With r²SCAN, we obtain for AuGa8 (I4/mmm) a number of electrons in occupied 5d states per Au atom of 9.5, an occupied Au 5d band centre relative to E_F of -5.12 eV, a number of electrons in occupied 4s states per Ga atom of 1.2, an occupied Ga 4s band centre relative to E_F of -5.22 eV, a number of electrons in occupied 4p states per Ga atom of 1.8 and an occupied Ga 4p band centre relative to E_F of -4.54 eV.
Calculations on BaLa4Cu4FeO13 (P4/m) with r2SCAN+U yield a d(log moment)/d(log volume) of 0.17 and an incompressibility K of 143 GPa.